Computed values

| Formula | Symmetry | Theory | Work function [eV] |
|---|---|---|---|
| (130) AlZrHf2N surface | Cmcm, no. 63 | DFT (r2SCAN) | 3.85 |